Simulation summary

According to r2SCAN+rVV10, NH4BF4 [Pnma] has a hydrostatic pressure coefficient of the energy gap of 166 meV/GPa, a calculated V(dE_g/dV) of -4.17 eV, a calculated slope of the minimum direct gap vs. ln(V/V0) of -4.17 eV and a bulk modulus of 25.1 GPa. In the lab, NH4BF4 (Pnma) shows a bulk modulus of 15.7 GPa. According to r2SCAN+rVV10, C6H13O3P [P2_1/m] has a hydrostatic pressure coefficient of the energy gap of 71.5 meV/GPa, a calculated V(dE_g/dV) of -0.96 eV, a calculated slope of the minimum direct gap vs. ln(V/V0) of -1.72 eV and a bulk modulus of 13.4 GPa. According to r2SCAN+rVV10, C15H12BrN3O [P2_1] has a hydrostatic pressure coefficient of the energy gap of -127 meV/GPa, a calculated V(dE_g/dV) of 1.36 eV, a calculated slope of the minimum direct gap vs. ln(V/V0) of 1.34 eV and a bulk modulus of 10.7 GPa. According to r2SCAN meta-GGA, alpha-LiAlO2 [R-3m] has a hydrostatic pressure coefficient of the energy gap of 70.5 meV/GPa, a calculated V(dE_g/dV) of -10.6 eV, a calculated slope of the minimum direct gap vs. ln(V/V0) of -11.0 eV and a bulk modulus of 150 GPa.